* InGaAs2 (space group Cm): optB88-vdW (remark: doubtful: it includes the strain energy of another functional's geometry) energy of mixing from InAs and GaAs in the P63mc structure 7.730 meV/atom